(001)-oriented AgCd2InS4 surface (space group I-42m, No. 121), a half-occupied layer of Cd termination above 2 S, from the bulk band edges
functional: HSE06
valence band maximum below the vacuum level: 6.0 eV

CsTmS2 (space group R-3m, No. 166), missing Tm atom
functional: r²SCAN+rVV10 with HSE06 band edges
remark: further charges may be stable
number of unpaired spins in the +3 charge state (4f electrons not counted): 0.00
number of unpaired spins in the +1 charge state (4f electrons not counted): 0.00
number of unpaired spins in the -2 charge state (4f electrons not counted): 1
number of unpaired spins in the -3 charge state (4f electrons not counted): 0.00